{"formula": "OH-terminated α-cristobalite SiO2(101) with 4.9 single Si-OH groups per nm²", "case": "band of the C-O stretch of O bonded to C and Hf (mixed with the Hf-O stretch of O bonded to C and Hf; one mode per cell) at the reacting site after the step O-HfCl3* + tBuOH → O-HfCl2(OtBu)* + HCl (earlier: HfCl4 binds at O-H and loses Cl as HCl), 1.6 nm² cell", "xc": "GGA-PBEsol", "remark": "the product may have lower forms", "average length of the stretching bonds [angstrom]": 1.454}